Simulation summary

At the transition-state theory on RPBE//r2SCAN+rVV10 level, the reaction O-Zr(NEtMe)2(OH)* + H2O → O-Zr(NEtMe)(OH)2* + HNEtMe (co-reactant's ligand exchange; following O-H* + Zr(NEtMe)4 → O-Zr(NEtMe)3* + HNEtMe and then O-Zr(NEtMe)3* + H2O → O-Zr(NEtMe)2(OH)* + HNEtMe; the grafted Zr is bonded to one O and one OH of the surface) on α-cristobalite SiO2(101) surface with 4.9 single silanol groups/nm² (computational cell spanning 1.63 nm^2) (remark: r2SCAN+rVV10 missed its lab check on barriers) shows a log10 of the rate of crossing the barrier in s⁻¹ (from the gas at 1 Torr, per free site, 300 °C) of -1.0, a log10 of the rate of crossing the barrier in s⁻¹ (from the gas at 1 Torr, per free site, 400 °C) of -0.7, a log10 of the rate constant of crossing the barrier in s⁻¹ (from the adsorbed state, 100 °C) of 4.0, a log10 of the rate constant of crossing the barrier in s⁻¹ (from the adsorbed state, 200 °C) of 5.6, a log10 of the rate constant of crossing the barrier in s⁻¹ (from the adsorbed state, 300 °C) of 6.7 and a log10 of the rate constant of crossing the barrier in s⁻¹ (from the adsorbed state, 400 °C) of 7.4.